Simulation summary

crystal, space group, method, elastic shear modulus [GPa], elastic modulus (E) [GPa]
monoclinic NiFeO₄H, "Pc, monoclinic", r2SCAN+rVV10, 101, 259